- Sc at the (10-12)[1-210] symmetric tilt grain boundary in hcp Ru, substituting for Ru 1.3 Å from the boundary plane, one solute atom per 0.69 nm²: r²SCAN (remark: this method missed its lab check) energy of the segregated solute minus that of the solute on a substitutional site in bulk Ru -0.38 eV